Calculations on the reaction O-AlMeCl* + H → O-AlMe* + HCl (ligand's removal by a hydrogen atom; following O-H* + AlMe2Cl → O-AlMeCl* + CH4; the grafted Al is bonded to one O and one OH of the surface) on α-cristobalite SiO2(101) with 4.9 single silanols per nm² (1.63 nm² cell) with RPBE//r2SCAN+rVV10 (remark: not checked against measurements; no other adsorption site was searched) yield an E_ads before reaction (negative = bound) of 0.08 eV.